Ag6GeCrS8 (Pm); GGA-PBE; calculated smallest direct gap 0.579 eV
orthorhombic CsVO2 (Cmce); PBE+U; cell length a 6.186 Å; length of lattice vector b 13.17 Å; c-axis lattice parameter 8.473 Å
orthorhombic Cs2Sn2PtS4 (Fmmm); GGA-PBEsol; formation energy per atom -0.59 eV/atom
WMo3N4 (P2/m), +3% uniaxial strain along [010]; PET-MAD-S 1.6 (machine-learned potential); cell volume per atom 10.1 Å3/atom
trigonal HfSnSe4 (P-3m1), biaxial ε_∥ = +0.8%, (0001) plane; HSE06@PBE; calculated smallest direct gap 1.722 eV
tetragonal BSnN2Cl (I-4m2); GGA-PBEsol; cell volume per atom 13.4 Å3/atom
monoclinic Hg2ZnTe3 (C2); PET-OMat-S (machine-learned potential); K_0 17 GPa
Ge4SSe2Te (Pm); r2SCAN+rVV10; formation energy per atom -0.17 eV/atom